Task: estimate the r2SCAN result for the Ca7PbZn24O32(1-11) surface (P1).
Answer: surface energy γ 0.71 J m-2

Task: estimate the r2SCAN result for the Zr3TaN4(01-18) surface (R-3m).
Answer: surface energy γ 1.46 J m-2

Q: What does r2SCAN+U give for the MgNiSiO4(100) surface (Pnma)?
A: The surface energy γ is 1.07 J m-2.

Q: What does r2SCAN give for the Ba2GaN(210) surface (Pnma)?
A: The surface energy γ is 0.42 J m-2.

Task: estimate the r2SCAN result for the Cu2Cd2In(01-11) surface (P-3m1).
Answer: surface energy γ 0.81 J m-2

Q: What does r2SCAN+rVV10 give for the Ag2HgSiSe4(103) surface (I-42m)?
A: The surface energy γ is 0.43 J m-2.

Task: estimate the PBEsol result for the (101) surface of Ca2In (Pnma).
Answer: surface energy γ 0.73 J m-2

Q: What does r2SCAN+rVV10 give for the KSbP2Se6(10-2) surface (P21)?
A: The surface energy γ is 0.27 J m-2.

Task: estimate the r2SCAN+rVV10 result for the (0001) surface of InSiS3 (P-31m).
Answer: surface energy γ 0.13 J m-2

Task: estimate the r2SCAN result for the WMo7(111) surface (Im-3m).
Answer: surface energy γ 3.28 J m-2

Q: What does r2SCAN give for the (011) surface of Mn8Si (Fmm2)?
A: The surface energy γ is 1.80 J m-2.

Task: estimate the r2SCAN+D4 result for the Ta3Te4S2(20-1) surface (C2/m).
Answer: surface energy γ 0.14 J m-2

Task: estimate the r2SCAN result for the (201) surface of Tb2MgGa2 (P4/mbm).
Answer: surface energy γ 1.13 J m-2

Task: estimate the LDA result for the (0001) surface of La5Pb3 (P63/mcm).
Answer: surface energy γ 0.82 J m-2

Task: estimate the r2SCAN result for the Cu7Be(104) surface (P4/mmm).
Answer: surface energy γ 1.65 J m-2

Q: What does r2SCAN give for the Cu8Au(301) surface (I4/mmm)?
A: The surface energy γ is 1.44 J m-2.

Task: estimate the r2SCAN result for the Sc8MgTi9B36(01-12) surface (R-3m).
Answer: surface energy γ 2.78 J m-2

Q: What does r2SCAN give for the Ag2CdGeTe3Se(101) surface (P1) (remark: perhaps lowered by a distortion)?
A: The surface energy γ is 0.29 J m-2.

Q: What does r2SCAN give for the (100) surface of half-Heusler YPdSb (F-43m) (remark: may be polar)?
A: The surface energy γ is 1.15 J m-2.

Task: estimate the r2SCAN+rVV10 result for the Ba2HfTiO6(001) surface (P4mm) (remark: may be polar).
Answer: surface energy γ 1.48 J m-2

Q: What does r2SCAN give for the ScTi3N(100) surface (Pm-3m)?
A: The surface energy γ is 1.59 J m-2.

Q: What does r2SCAN+rVV10 give for the Ag8Hg16AuIn7Se32(010) surface (P1)?
A: The surface energy γ is 0.32 J m-2.

Task: estimate the r2SCAN+rVV10 result for the (212) surface of Pd4Se (P-421c).
Answer: surface energy γ 1.53 J m-2

Task: estimate the r2SCAN+rVV10 result for the Si23CSe48(11-1) surface (C2).
Answer: surface energy γ 0.12 J m-2